Compound  Symmetry  Case  Theory  Remark  Result
ZrO2/SiO2 on Si(001)  -  O atom (bonded to 2 Si at 1.61 to 1.70 Å with an angle of 160°; 1.7 Å from the defect's centre; at the Si/SiO2 interface at the channel's lower face) at a Si dangling bond (backed by two Si and one O) (charge -1; 0.1 Å into the Si from the Si/SiO2 interface at the channel's lower face) in a stack  HSE06 ΔSCF  atoms' shifts narrowly missed their lab check; one small model of the interface  core-level O 1s binding-energy shift (relative to the same atom without the defect) -1.08 eV
amorphous multicomponent oxide with In, Ga and Zn cations in a mole ratio of 4:1:1  -  O atom (of those within 4 Å) whose 1s level changes most at interstitial H (charge -1)  LAK ΔSCF on r2SCAN geometries  not checked against measurements; a learned potential made the glass; without the cell's charged background, about 0.2 eV higher per unit of positive charge; some sites aren't minima in HSE06; some sites include a lasting rearrangement of the glass; most sites probably have a lower form  core-level O 1s binding-energy shift (relative to its element's mean in the defect-free film, mean over the 3 sites where it's bonded to 3 In) -0.30 eV; core-level O 1s binding-energy shift (relative to its element's mean in the defect-free film, mean over the 4 sites where it's bonded to 4 In) -0.20 eV; core-level O 1s binding-energy shift (relative to its element's mean in the defect-free film, mean over the 3 sites where it's bonded to 1 In and 2 Ga) 0.39 eV
amorphous multicomponent oxide with In, Ga and Zn cations in a mole ratio of 5:1:3  -  O atom (neighbours Zn at 1.91 Å (which has 4 O), Zn at 1.93 Å (4 O), In at 2.12 Å (4 O); 2.85 Å from the defect) at an O vacancy holding two H (charge 0; as two H on metals; the missing O was bonded to 2 In, 1 Ga and 1 Zn; nearest metals Zn at 2.1 Å, Ga at 2.1 Å, In at 2.2 Å, In at 2.3 Å and In at 3.4 Å)  LAK ΔSCF on r2SCAN geometries  not checked against measurements; a learned potential made the glass  core-level O 1s binding-energy shift (relative to its element's mean in the defect-free film) -0.77 eV
amorphous multicomponent oxide with In, Ga and Zn cations in a mole ratio of 2:1:2  -  O atom (of a hydroxyl; neighbours In at 2.07 Å (which has 6 O), In at 2.17 Å (5 O); H at 0.979 Å; 0.98 Å from the defect) at interstitial H (charge +1; as a hydroxyl; nearest metals In at 2.5 Å, In at 2.5 Å, In at 2.7 Å, Zn at 3.0 Å and In at 3.3 Å)  r2SCAN ΔSCF  a learned potential made the glass; without the cell's charged background, about 0.2 eV higher per unit of positive charge  core-level O 1s binding-energy shift (relative to its element's mean in the defect-free film) 1.06 eV
amorphous multicomponent oxide with In, Ga and Zn cations in a mole ratio of 1:1:2  -  O atom (neighbours Zn at 1.91 Å (which has 4 O), Zn at 2.02 Å (4 O), Zn at 2.03 Å (4 O), In at 2.19 Å (5 O)), quenched, defect-free, sample ID 8  HSE06 ΔSCF on r2SCAN geometries  not checked against measurements; a learned potential made the glass  core-level O 1s binding-energy shift (relative to its element's mean in the defect-free film) 0.50 eV
a-GaZnO (Ga:Zn = 1:5)  -  O atom (of those within 4 Å) whose 1s level changes most at an O vacancy (charge +2)  HSE06 ΔSCF on r2SCAN geometries  not checked against measurements; a learned potential made the glass; without the cell's charged background, about 0.2 eV higher per unit of positive charge; some sites include a lasting rearrangement of the glass  core-level O 1s binding-energy shift (relative to its element's mean in the defect-free film, mean over the 7 sites where it's bonded to 4 Zn) 0.53 eV
amorphous HfO2 on monolayer WS2  -  O atom (bonded to 4 Hf at 2.09 to 2.69 Å; 2.7 Å from the defect's centre; 3.4 Å into the amorphous HfO2 from the interface) at an O dangling bond (backed by one Hf) (charge -1; 2.0 Å into the amorphous HfO2 from the interface) in a stack  r2SCAN ΔSCF on HSE06+D3(BJ) geometries  atoms' shifts narrowly missed their lab check; one small model of the interface  core-level O 1s binding-energy shift (relative to the same atom without the defect) -0.24 eV
pristine NiSi(010) in the Pnma setting with b as the smallest lattice parameter  -  O atom (bonded to C; O-C 1.16 Å; one of 3 alike) of intact adsorbed Ni(CO)4, θ = 0.89 nm⁻²  RPBE ΔSCF on r2SCAN+rVV10 geometries  not checked against measurements; the thin slab distorts; the surface is metastable, as it has a lower form; partly dissociated, with a bond stretched by over 18%; at best metastable, as a reacted form is lower  core-level O 1s binding-energy shift (relative to O bonded to C in gaseous Ni(CO)4, after adding the adsorbate-free surface's work function) -3.64 eV
MgO  Fm-3m  vacancy of O next to interstitial H, charge +1, atom: O with 6 Mg at 2.08 to 2.14 Å, 2.9 Å from the defect  r2SCAN ΔSCF  such values missed their lab check; the H fills the vacancy  core-level O 1s binding-energy shift (relative to the perfect crystal) 0.45 eV; initial-state part of the O 1s shift (relative to the perfect crystal) 0.51 eV; final-state (screening) part of the O 1s shift (relative to the perfect crystal) -0.06 eV
amorphous multicomponent oxide with In, Ga and Zn cations in a mole ratio of 2:3:1  -  O atom (neighbours Ga at 1.94 Å (which has 5 O), In at 2.07 Å (6 O), In at 2.16 Å (6 O); 3.02 Å from the defect) at interstitial H (charge -1; as H on metal; nearest metals In at 1.8 Å, Ga at 1.9 Å, In at 2.5 Å, Zn at 2.6 Å and In at 3.2 Å)  r2SCAN ΔSCF  not checked against measurements; a learned potential made the glass; usually not the lowest form at this charge; without the cell's charged background, about 0.2 eV higher per unit of positive charge  core-level O 1s binding-energy shift (relative to its element's mean in the defect-free film) -0.74 eV
compressively strained SiO2/Si(001) (1.5% biaxial)  -  O atom (bonded to 1 Si at 1.53 Å; 0.0 Å from the defect's centre; 5.4 Å into the amorphous SiO2 from the interface) at an O dangling bond (backed by one Si) (charge -1; 5.4 Å into the amorphous SiO2 from the interface) in a stack  PBEsol ΔSCF on HSE06 geometries  atoms' shifts narrowly missed their lab check; one small model of the interface  core-level O 1s binding-energy shift (relative to the mean line inside the amorphous SiO2 without the defect) -5.23 eV; initial-state part of the O 1s shift (relative to the mean line inside the amorphous SiO2 without the defect) -4.62 eV; final-state (screening) part of the O 1s shift (relative to the mean line inside the amorphous SiO2 without the defect) -0.61 eV
beta-Ga2O3  -  O vacancy adjacent to a substitutional Zn impurity at the Ga site (V_O–Zn_Ga), charge -1, on the O site with 3 Ga at 1.84 to 1.94 Å and the Ga site with 6 O at 1.94 to 2.07 Å, atom: O with 3 Ga at 1.85 to 2.03 Å and 1 Zn at 2.06 Å, 2.1 Å from the defect  PBEsol ΔSCF on r2SCAN geometries  such values missed their lab check  core-level O 1s binding-energy shift (relative to the same site in the perfect crystal) -0.54 eV; core-level O 1s binding-energy shift (relative to the mean over O's sites in the perfect crystal) -0.43 eV
amorphous multicomponent oxide with In, Ga and Zn cations in a mole ratio of 1:4:1  -  O atom (of a hydroxyl; neighbours Zn at 1.92 Å (which has 3 O), Zn at 2.06 Å (4 O), Ga at 2.22 Å (6 O); H at 0.968 Å; 0.97 Å from the defect) at an O vacancy holding two H (charge +2; as one H on metal and a hydroxyl; the missing O was bonded to 1 In, 1 Ga and 2 Zn; nearest metals Zn at 1.9 Å, Zn at 2.0 Å, Ga at 2.2 Å, In at 2.4 Å and Ga at 3.5 Å)  LAK ΔSCF on r2SCAN geometries  a learned potential made the glass; the structure isn't a minimum in HSE06; without the cell's charged background, about 0.2 eV higher per unit of positive charge  core-level O 1s binding-energy shift (relative to its element's mean in the defect-free film) 1.65 eV
zinc-blende InP  F-43m  Mg on In's site next to O on P's site, charge 0, atom: O with 1 Mg at 2.09 Å and 3 In at 2.33 Å, part of the defect  r2SCAN ΔSCF  such values missed their lab check; one k-point can split like atoms by about 0.3 eV  core-level O 1s binding-energy shift (relative to O on P's site at charge +1) -0.17 eV; initial-state part of the O 1s shift (relative to O on P's site at charge +1) -0.42 eV; final-state (screening) part of the O 1s shift (relative to O on P's site at charge +1) 0.25 eV
film of SiO2 on (001) Si0.75Ge0.25 fully strained to Si  -  O atom (bonded to 2 Si at 1.62 to 1.65 Å with an angle of 135°; 3.3 Å from the defect's centre; 1.1 Å into the amorphous SiO2 from the interface) at a Si vacancy (charge 0; 2.0 Å into the Si0.75Ge0.25 from the interface) in a stack  HSE06 ΔSCF  atoms' shifts narrowly missed their lab check; one small model of the interface; the alloy is an ordered stand-in; atoms move off their sites  core-level O 1s binding-energy shift (relative to the same atom without the defect) 0.41 eV
a-InZnO (In:Zn = 1:1)  -  O atom (neighbours Zn at 1.95 Å (which has 4 O), In at 2.07 Å (5 O), In at 2.13 Å (5 O); 3.56 Å from the defect) at an O vacancy (charge 0; the missing O was bonded to 1 In and 3 Zn; nearest metals In at 1.5 Å, Zn at 1.9 Å, Zn at 2.2 Å, Zn at 2.9 Å and Zn at 3.3 Å)  HSE06 ΔSCF on r2SCAN geometries  not checked against measurements; a learned potential made the glass  core-level O 1s binding-energy shift (relative to its element's mean in the defect-free film) -0.45 eV